When V6O11F (No. 1) is calculated with r²SCAN+U shifted to the HSE06 gap, the theoretical absorption onset relative to the band gap is 0.29 eV, the photon energy at which the direct absorption coefficient reaches 10 μm⁻¹ is 1.76 eV, the absorption coefficient at 589 nm from direct transitions is 14 per μm and the theoretical maximum power conversion efficiency of a 0.5 μm thick solar cell from direct absorption is 22.7 %.
We ran r²SCAN+SOC on Ag3Sc3TiSe8 (No. 166) and found that its band gap Eg including spin-orbit coupling (r2SCAN) is 0.44 eV.
When Sr4P (No. 221) is calculated with r²SCAN+rVV10, the shortest Sr–P bond length is 3.04 Å and the nearest-neighbour spacing d(Sr–Sr) is 4.30 Å.
When Sc9In3O2 (No. 164) is calculated with r2SCAN, the magnetic moment per atom is 0.27 Bohr magnetons per atom.
We ran r2SCAN on ZrAuZn (No. 71) and found that its orbital-resolved DOS at EF for Zr 4d (eV⁻¹ per Zr atom) is 0.87, its orbital-resolved DOS at EF for Au 5d (eV⁻¹ per Au atom) is 0.079 and its orbital-resolved DOS at EF for Zn 3d (eV⁻¹ per Zn atom) is 0.011.
We ran r2SCAN on CaAcZnGa (No. 216) and found that its occupation n_4s per Ga atom is 1.3, its EF-referenced center of mass of the occupied Ga 4s partial DOS is -5.87 eV, its occupation n_4p per Ga atom is 2.6 and its EF-referenced center of mass of the occupied Ga 4p partial DOS is -1.46 eV.
We ran r²SCAN+SOC on LaZr3F15 (No. 160) and found that its spin-orbit-induced spin splitting in the valence band is 0.00 meV and its conduction-electron spin splitting is 18 meV.
When C13H13ClCuN2O3 (No. 2) is calculated with r²SCAN+rVV10, the magnetic moment per atom is 0.03 Bohr magnetons per atom.
We ran r2SCAN on ordered Mg2Ge0.5Si0.5 (No. 166) and found that its modulus of rigidity is 50.4 GPa, its modulus of elasticity in tension is 117 GPa, its Poisson's ratio (μ) is 0.16, its mass per unit volume is 2.57 g/cm3, its K is 57.0 GPa and its universal elastic anisotropy index is 0.00.
We ran HSE06 on C6H12K2MnN8O16 (No. 2) and found that its maximum absolute local magnetic moment on Mn (atomic-sphere integration) is 4.26 μB.
When C14H20MnN2O10 (No. 2) is calculated with r²SCAN+rVV10, the modulus of rigidity is 9.4 GPa, the modulus of elasticity in tension is 24.7 GPa, the Poisson's ratio (μ) is 0.31, the mass per unit volume is 1.75 g/cm3, the K is 16.8 GPa and the universal elastic anisotropy index is 3.3.
We ran r2SCAN on Hf3Rh2Pd (No. 65) and found that its σ_abs/V for a small spherical nanoparticle in water at λ = 400–700 nm is 25 μm²/μm³ and its σ_abs/V for a small spherical nanoparticle in water at λ = 700–1350 nm is 5.8 μm²/μm³.
When Ti8GaGe2 (No. 12) is calculated with r2SCAN, the bulk modulus is 114 GPa.
When C4H6BF4LiO2 (No. 19) is calculated with r²SCAN+rVV10 shifted to the HSE06 gap, the photon energy at which the direct absorption coefficient reaches 1 μm⁻¹ is 7.49 eV, the theoretical absorption onset relative to the band gap is 0.01 eV, the photon energy at which the direct absorption coefficient reaches 10 μm⁻¹ is 7.76 eV, the absorption coefficient at 589 nm from direct transitions is 0.00 per μm and the theoretical maximum power conversion efficiency of a 0.5 μm thick solar cell from direct absorption is 0.0 %.
When Li2HgAlF8 (Cmmm) is calculated with r²SCAN shifted to the HSE06 gap, the photon energy at which the direct absorption coefficient reaches 10 μm⁻¹ is 1.91 eV and the theoretical maximum power conversion efficiency of a 0.5 μm thick solar cell from direct absorption is 24.3 %.
When CrTi2Te6 (No. 12) is calculated with r²SCAN+rVV10, the Ti quadrupolar coupling constant CQ (absolute value) is 15.1 MHz and the highest-frequency Ti NQR line is 3.23 MHz.